Simulation summary

Formula; Symmetry; Theory; Theoretical density [g/cm³]; Energy above the lowest-energy combination of other phases [meV atom⁻¹]; DOS at the Fermi level [per eV per atom]
TlBi2; P6/mmm; PBEsol; 11.26; -17; 0.49